Computed values

## RhRuO₄ [I4₁md]
r2SCAN results
remark: The state that began with all its spins parallel has lost its moments, and lies 21 meV per spin above this order in r2SCAN, which is far less than parallel spins do in the model. So its spins don't follow the model, and none of these values can be relied on
average on-site plus induced spin moment μs per Ru: 0.55 μ_B

## TlPbDyCl6 [P-31c]
HSE06 results
remark: 4f levels left out
calculated Eg^SOC: 4.24 eV
calculated spin-orbit-corrected direct band-gap energy: 4.27 eV

## CaMg₂P₂ [P3̄m1]
r2SCAN with spin–orbit coupling results
undoped Seebeck coefficient at 900 K in the density-of-states scattering model: 28 μV/K

## Cu₆NbVTe₈ [P4̄2m], Gd dopant on a Cu site, 2g site at (0, 0, 0.25), under growth conditions most favorable to the defect
r2SCAN+rVV10 with HSE06 band edges results
remark: further charges may be stable
E_f(q = +2, EF = E_VBM): 1.76 eV

## MnRh3Pt [P21/m]
r2SCAN results
electric field gradient Vzz at Pt: 0.95 ×10²¹ V/m²
electric field gradient asymmetry η at the platinum nucleus: 0.67

## C8H10O4 [P-1]
r2SCAN+rVV10 shifted to the HSE06 gap results
Abbe value: 11

## PtGeSi [P21/c]
r2SCAN results
electric field gradient Vzz at Pt: 6.76 ×10²¹ V/m²
electric field gradient asymmetry η at the platinum nucleus: 0.96
electric field gradient asymmetry η at the germanium nucleus: 0.25

## Ni3Pd3Pt [R-3]
r2SCAN results
electric field gradient asymmetry η at the nickel nucleus: 0.58
electric field gradient asymmetry η at the palladium nucleus: 0.42

## Ca4TiN4 [P-1], La on Ca's site, site 2i at 0.26 0.77 0.52, in the growth that favours it most
r2SCAN with HSE06 band edges results
remark: further charges may be stable
E_f(q = +1, EF = E_VBM): -1.89 eV
E_f(q = -1, EF = E_VBM): 3.11 eV

## HoPtSi [Pnma]
r2SCAN results
electric field gradient Vzz at Pt: 16.1 ×10²¹ V/m²
electric field gradient asymmetry η at the platinum nucleus: 0.25

## MgB2C2 [Cmce], interstitial B
DD-RSH-CAM results
remark: further charges may be stable
transition level ε(3+/+) measured from the VBM: 0.60 eV
transition level ε(3+/+) measured down from the CBM: 1.38 eV
transition level ε(+/0) measured from the VBM: 1.10 eV
transition level ε(+/0) measured down from the CBM: 0.88 eV
transition level ε(0/-) measured from the VBM: 1.11 eV
transition level ε(0/-) measured down from the CBM: 0.87 eV

## Ba2AuZnSn2 [P-6m2]
r2SCAN results
absolute value of the nuclear quadrupole coupling constant of gold: 377 MHz
highest-frequency Au NQR line: 189 MHz

## TaPd4Pt [C2/m]
r2SCAN results
electric field gradient asymmetry η at the tantalum nucleus: 0.00
electric field gradient Vzz at Pt: 18.2 ×10²¹ V/m²
electric field gradient asymmetry η at the platinum nucleus: 0.46

## monoclinic NbAs₂(201̄) on a monoclinic B₄C(010) substrate
r2SCAN+rVV10 results
interface dipole potential: 0.08 eV

## LiSbS₂ [C2/c]
r2SCAN results
rms displacement u_rms of S along [100] at T = 298 K: 0.159 Å
u_rms(S) along b at 298 K: 0.165 Å
rms displacement of S along c at 298 K: 0.131 Å

## lanthanum manganite [C2/c]
r2SCAN+U results
ωp,max: 1.57 eV

## FeCo5Al4 [P4/mmm]
r2SCAN with spin–orbit coupling results
magnetocrystalline anisotropy constant: -0.16 MJ/m³
magnetocrystalline anisotropy (MCA): -0.038 meV per magnetic atom

## MgFe4Rh5 [P4/mmm]
r2SCAN with spin–orbit coupling results
magnetocrystalline anisotropy constant: -0.36 MJ/m³
magnetocrystalline anisotropy (MCA): -0.076 meV per magnetic atom

## Ca₂EuBi₂ [P3̄m1]
r2SCAN with spin–orbit coupling results
magnetocrystalline anisotropy constant: -0.41 MJ/m³
magnetocrystalline anisotropy (MCA): -0.47 meV per magnetic atom

## Tl2PbHgCl4 [C2/m]
r2SCAN+rVV10 results
absolute value of the nuclear quadrupole coupling constant of mercury: 23.5 MHz
highest-frequency Hg NQR line: 12.8 MHz

## ScAuGe [P6̄2m]
r2SCAN results
electric field gradient Vzz at Au: -9.28 ×10²¹ V/m²
electric field gradient asymmetry η at the gold nucleus: 0.73

## PdPtAu₂Sn₆ [P2₁/c]
r2SCAN results
electric field gradient Vzz at Au: 14.6 ×10²¹ V/m²
electric field gradient asymmetry η at the gold nucleus: 0.40
absolute value of the nuclear quadrupole coupling constant of gold: 193 MHz
highest-frequency Au NQR line: 99.2 MHz

## CaTaVIr₂ [I4̄m2]
r2SCAN results
electric field gradient Vzz at Ir: -26.0 ×10²¹ V/m²
electric field gradient asymmetry η at the iridium nucleus: 0.00
absolute value of the nuclear quadrupole coupling constant of iridium: 514 MHz
highest-frequency Ir NQR line: 257 MHz

## amorphous AlN, interstitial Ag
HSE06 results
remark: this method missed its lab check in oxides; a learned potential made the glass; only 2 of 6 sites gave a value
site-to-site standard deviation of the vertical transition level (+2 → +3) relative to the valence band maximum: 0.34 eV